1. Ta((CH3)3CN)(N(CH3)2)3 adsorbed on N-terminated ε-TaN(10-11): RPBE//rev-vdW-DF2 (remark: the same calculation in rev-vdW-DF2 missed its lab check; some starts fell apart, so it may be short-lived) binding energy to the surface (negative if bound) -1.04 eV, formation energy w.r.t. Ta(s) + CH4(g) + NH3(g) + H2(g) 8.88 eV
2. dmbd adsorbed on Al-terminated RuAl(100), dmbd: 2,3-dimethylbutadiene: r²SCAN+rVV10//rev-vdW-DF2 (remark: the same calculation in rev-vdW-DF2 missed its lab check on binding energies) harmonic Gibbs free energy of adsorption at 10 Pa and 200 °C -0.58 eV, harmonic Gibbs free energy of adsorption at 10 Pa and 300 °C -0.30 eV, harmonic Gibbs free energy of adsorption at 10 Pa and 400 °C -0.02 eV
3. Rh3P2 (#115), r2SCAN-optimized geometry: PBEsol + Boltzmann transport with a constant mean free path (remark: not checked against measurements; the lattice has imaginary phonons at 295 K in one or more functionals) transverse Lorentz-force magnetoresistance Δρ/ρ (mean over three axes, B × MFP = 100 T nm) 0.61 %, transverse Lorentz-force magnetoresistance Δρ/ρ (mean over three axes, B × MFP = 1000 T nm) 25 %, longitudinal orbital magnetoresistance Δρ/ρ at Bℓ = 100 T nm, averaged over three axes 0.30 %, longitudinal orbital magnetoresistance Δρ/ρ at Bℓ = 1000 T nm, averaged over three axes 10 %
4. clean TiN(100), reaction MoO2Cl2 → MoO2Cl* + Cl* at a full inhibitor layer of HCOOH (bound by HCOOH → CHO2* + ½ H2; 5.6 per nm²), supercell area of 1.78 nm²: rev-vdW-DF2//r²SCAN+rVV10 (remark: not checked against measurements; from a constrained structure, not a true saddle; the inhibitors move aside, over an unknown barrier) transition-state level, with the zero of energy at the separated reactants 1.50 eV, Ea from the adsorbed state 1.97 eV, ΔETS = ETS(with inhibitor) − ETS(without inhibitor), best site on each surface 4.76 eV